| Formula | System | Functional | Remark | Quintet-to-singlet electronic energy change [eV] | Electronic energy difference (triplet minus quintet) [eV] |
|---|---|---|---|---|---|
| gaseous RuF3Cl | name: chlorotrifluororuthenium | B2GP-PLYP-D3(BJ)//ωB97X-D3(BJ) | a ground state's spin is unsure | 0.33 | 0.32 |